DFT results

gaseous N2O⁻ (doublet, anion of: nitrous oxide) was studied in ωB97X-D3(BJ) (remark: the ion is at best metastable), where its d(N–N) equals 1.182 Å, its bond length between N and O equals 1.299 Å and its N-N-O angle equals 133 degrees.